Q: What does DFT-r2SCAN give for Ti at the Σ7 symmetric tilt grain boundary of bcc Mo with boundary plane (321) and tilt axis [-111] (substituting for Mo 2.0 Å from the boundary plane, one solute atom per 0.93 nm²) (remark: this method missed its lab check)?
A: The solute segregation energy, referenced to a substitutional site in bulk Mo (negative values favour segregation) is 0.18 eV.